DFT results

Al4AsCu8In4Te15 (P1, #1)
functional: HSEsol
theoretical density: 5.75 g/cc
energy relative to competing phases: 30 meV per atom

CuMgO7P2 (P-1, #2)
functional: r2SCAN+U+rVV10
theoretical density: 3.73 g/cc
energy relative to competing phases: -15 meV per atom

Co4Fe3 (I4/mmm, #139)
functional: r²SCAN
theoretical density: 8.46 g/cc
energy relative to competing phases: -1 meV per atom
cohesive energy (E_coh): 4.88 eV atom⁻¹
N(E_F): 0.36 per eV per atom

weberite-type Na2O7Te2
functional: r2SCAN+rVV10
theoretical density: 5.06 g/cc
energy relative to competing phases: -52 meV per atom
cohesive energy (E_coh): 3.91 eV atom⁻¹

Pt2Rh5 (I4/mmm, #139)
functional: r²SCAN
theoretical density: 15.14 g/cc
energy relative to competing phases: 14 meV per atom
cohesive energy (E_coh): 5.52 eV atom⁻¹
N(E_F): 1.39 per eV per atom

OZr4 (Pm-3m, #221)
functional: r²SCAN
theoretical density: 6.72 g/cc
energy relative to competing phases: 35 meV per atom
cohesive energy (E_coh): 6.30 eV atom⁻¹
N(E_F): 0.66 per eV per atom

Mg2SnSiAs4 (I-4)
functional: r2SCAN+rVV10
theoretical density: 4.08 g/cc
energy relative to competing phases: 3 meV per atom
cohesive energy (E_coh): 3.42 eV atom⁻¹

As2Ge2Zr5 (Cmce, #64)
functional: r²SCAN
theoretical density: 7.10 g/cc
energy relative to competing phases: -14 meV per atom
cohesive energy (E_coh): 5.77 eV atom⁻¹
N(E_F): 0.29 per eV per atom

As4Sc5Te (Immm, #71)
functional: r2SCAN+rVV10
theoretical density: 5.10 g/cc
energy relative to competing phases: 30 meV per atom
cohesive energy (E_coh): 5.15 eV atom⁻¹
N(E_F): 0.21 per eV per atom

MgMn2O4 (I41/amd)
functional: r2SCAN+U
theoretical density: 4.30 g/cc
energy relative to competing phases: -5 meV per atom

AgAs2Pd7 (I4/mmm, #139)
functional: r²SCAN
theoretical density: 10.27 g/cc
energy relative to competing phases: 30 meV per atom
cohesive energy (E_coh): 4.01 eV atom⁻¹
N(E_F): 0.45 per eV per atom

CuGaTm (Imm2, #44)
functional: r²SCAN
theoretical density: 9.30 g/cc
energy relative to competing phases: -46 meV per atom
N(E_F): 0.37 per eV per atom

Cu3Ga (P63/mmc, #194)
functional: r²SCAN
theoretical density: 8.88 g/cc
energy relative to competing phases: -4 meV per atom
N(E_F): 0.30 per eV per atom

Cd5S4Se (R3m, #160)
functional: r2SCAN+rVV10
theoretical density: 4.98 g/cc
energy relative to competing phases: 7 meV per atom
cohesive energy (E_coh): 2.92 eV atom⁻¹

Au4HfPd4 (I4/mmm, #139)
functional: r²SCAN
theoretical density: 15.59 g/cc
energy relative to competing phases: -4 meV per atom
cohesive energy (E_coh): 4.51 eV atom⁻¹
N(E_F): 0.20 per eV per atom

Ag5O4Si (Pnnm, #58)
functional: r²SCAN
theoretical density: 7.40 g/cc
energy relative to competing phases: 8 meV per atom
cohesive energy (E_coh): 4.04 eV atom⁻¹

Mg2NiSc (I4/mmm, #139)
functional: r²SCAN
theoretical density: 3.37 g/cc
energy relative to competing phases: 46 meV per atom
cohesive energy (E_coh): 3.21 eV atom⁻¹
N(E_F): 0.61 per eV per atom

Ba5N6Si2 (P212121, #19)
functional: r²SCAN
theoretical density: 5.60 g/cc
energy relative to competing phases: 1 meV per atom
cohesive energy (E_coh): 4.80 eV atom⁻¹

AuSb3Zr2 (P-4m2, #115)
functional: r²SCAN
theoretical density: 8.91 g/cc
energy relative to competing phases: 21 meV per atom
cohesive energy (E_coh): 4.36 eV atom⁻¹
N(E_F): 0.49 per eV per atom

CaAgF4 (I4/mcm)
functional: r²SCAN
theoretical density: 4.54 g/cc
energy relative to competing phases: -12 meV per atom
cohesive energy (E_coh): 4.21 eV atom⁻¹

Ni2SnTi (Fm-3m, #225)
functional: PBEsol
theoretical density: 8.56 g/cc
energy relative to competing phases: 36 meV per atom
N(E_F): 0.62 per eV per atom
measured: density 8.35 g/cm³ (AlCu2Mn type, powder, X-ray density)

AlZn3Zr2 (Pmm2, #25)
functional: r²SCAN
theoretical density: 6.52 g/cc
energy relative to competing phases: 12 meV per atom
cohesive energy (E_coh): 3.67 eV atom⁻¹
N(E_F): 0.46 per eV per atom

C4N10O2 (P212121, #19)
functional: r2SCAN+rVV10
theoretical density: 1.92 g/cc
energy relative to competing phases: 818 meV per atom
cohesive energy (E_coh): 4.75 eV atom⁻¹

La3AlSe6 (Cmc21)
functional: r²SCAN
theoretical density: 5.14 g/cc
energy relative to competing phases: 6 meV per atom
cohesive energy (E_coh): 5.08 eV atom⁻¹